Calculated properties

compound & symmetry & case & method & remark & ionization energy [eV] \\
\hline
Sr2BeP2 & Cmc21 & (100) surface, 5.9 Å film & HSEsol+SOC & - & 4.18 \\
monoclinic Mg$_{2}$HfO$_{4}$ & C2/m, #12 & (100) slab, 15.8 Å film & r²SCAN+rVV10 & - & 6.61 \\
monoclinic ordered Hg$_{0.6}$Zn$_{0.4}$Se$_{0.4}$Te$_{0.6}$ & Cm, #8 & (010) slab, 6.5 Å film & HSEsol & - & 5.65 \\
orthorhombic ZnP$_{2}$ & Pna2$_{1}$, #33 & (100) slab, 9.2 Å film & WC & - & 4.95 \\
hexagonal Cd$_{3}$SSe$_{2}$ & P6$_{3}$mc, #186 & (10-10) slab, 3.7 Å film & HSEsol & - & 6.18 \\
triclinic CrGe$_{2}$F$_{6}$ & P-1, #2 & 2D sheet, 1 layer & HSE06+SOC & - & 5.45 \\
PtTeCl$_{2}$ & - & neutral missing Te atom in a sheet, 32-atom cell & r²SCAN & doubtful & 6.96 \\
orthorhombic CsAc$_{2}$F$_{7}$ & Cmmm, #65 & (100) slab, 3.9 Å film & PBEsol & - & 7.53 \\
orthorhombic ordered Cd$_{0.6}$Zn$_{0.4}$Se$_{0.2}$Te$_{0.8}$ & Imm2, #44 & (010) slab, 8.8 Å film & HSE06 & - & 5.73 \\
Li2BaSrBi2 & P-3m1 & (11-20) surface, 7.4 Å film & LDA & - & 3.29 \\
SbSe2 & C2/m & sheet, 1 layer & r²SCAN+D4 & - & 5.24 \\
monoclinic Mo$_{3}$S$_{2}$SeTe$_{3}$ & Cm, #8 & 2D sheet, 1 layer & r²SCAN+rVV10 & doubtful & 5.63 \\
W2Mo3S9Se & - & sheet & HISS & doubtful & 6.29 \\
trigonal BaZn$_{2}$Sb$_{2}$ & P-3m1, #164 & (10-11) slab, 10.5 Å film & r²SCAN & - & 3.76 \\
hexagonal RaO & P6$_{3}$/mmc, #194 & (11-20) slab, 15.5 Å film & TASK & - & 1.45 \\
CdZnO2 & Cmc21 & (110) surface, 9.1 Å film & r²SCAN & doubtful: the cells may differ in a second way, such as a distortion that only some of them made, so their differences needn't come from the stated change & 5.78 \\
MgSn4ZnO6 & - & neutral Zn-on-Sn antisite (site 2 of 4) in a sheet, 36-atom cell & r²SCAN+D3(BJ) & doubtful & 5.32 \\
UNI & P4/nmm & sheet, 1 layer & LDA+U & - & 5.05 \\
trigonal ordered In$_{0.5}$Ga$_{0.5}$Te & P3m1, #156 & 2D sheet, 2 layers & rev-vdW-DF2 & doubtful & 5.12 \\
Mg$_{2}$SeI$_{2}$ & - & 2D sheet & r²SCAN+D3(BJ)-ATM & - & 6.45 \\
MgCdSSe & Pmn21 & (100) surface, 8.3 Å film & MGGAC & - & 6.71 \\
ScPS$_{4}$ & - & neutral missing S atom (site 4 of 4) in a sheet, 36-atom cell & N12-SX & doubtful & 6.68 \\
InAl5As6 & C2 & (100) surface, 12.2 Å film & HSEsol & - & 5.79 \\
monoclinic ordered Cd$_{0.25}$Zn$_{0.75}$S$_{0.75}$Se$_{0.25}$ & Cm, #8 & (010) slab, 7.8 Å film & r²SCAN & - & 6.35 \\
In5N3As2 & R-3m & (11-20) surface, 3.5 Å film & HSE12s & doubtful: this k-mesh is coarse for a metal & 5.40 \\
rhombohedral ScI$_{3}$ & R-3, #148 & 2D sheet, 4 layers & r²SCAN+D3(BJ) & - & 6.50 \\
MgSn2As2 & R-3m & (11-20) surface, 6.1 Å film & rVV10 & - & 4.39 \\
Cd4MnS4Se & I-4 & (100) surface, 9.2 Å film & r²SCAN & - & 5.46 \\
tetragonal BaCa$_{3}$Pd & I4mm, #107 & (100) slab, 5.7 Å film & HSE06 & doubtful & 2.48 \\
orthorhombic ordered Hg$_{0.5}$Zn$_{0.5}$S & Pna2$_{1}$, #33 & (010) slab, 15.9 Å film & PBEsol & - & 5.78 \\
rhombohedral Sr$_{4}$HgPb$_{2}$ & R-3m, #166 & (0001) slab, 9.2 Å film & HSE12 & - & 2.70 \\
orthorhombic Ca$_{2}$ZnO$_{3}$ & Immm, #71 & (001) slab, 14.5 Å film & HSE06 & - & 3.61 \\